First-principles data

formula; symmetry; functional; result; expt.
Ir3Si (iridium silicide); I4/mcm; WC; enthalpy of formation -0.38 eV atom⁻¹; formation enthalpy -36.7 kcal/mol (298 K)
InAl3As4; P-43m; PET-MAD-S 1.6 (machine-learned potential); volume 24.2 Å^3/atom; -